[rev-vdW-DF2] the reaction TaH(Cp)* → Ta(Cp)* + H* on N-terminated ε-TaN(10-11): dTS(Ta-H), breaking bond = 2.63 angstrom, modulus of the imaginary harmonic frequency of the transition structure on a rigid slab = 451 1/cm, net Bader charge of the adsorbate at the transition state = 0.34 e, zero-point energy correction to the forward activation energy = -0.08 eV
[rev-vdW-DF2] the reaction TaHCl4* → TaCl4* + H* on Al-terminated Al3Ta(110): dTS(Ta-H), breaking bond = 2.40 angstrom, modulus of the imaginary harmonic frequency of the transition structure on a rigid slab = 511 1/cm, net Bader charge of the adsorbate at the transition state = -2.36 e, zero-point energy correction to the forward activation energy = -0.04 eV
[rev-vdW-DF2] reaction TaH3Cp2* → TaH2Cp2* + H* on Si-terminated TaSi2(10-12) (remark: it probably has a faster way to split): dTS(Ta-H), breaking bond = 2.01 angstrom, modulus of the imaginary harmonic frequency of the transition structure on a rigid slab = 53 1/cm, net Bader charge of the adsorbate at the transition state = -0.07 e, zero-point energy correction to the forward activation energy = -0.03 eV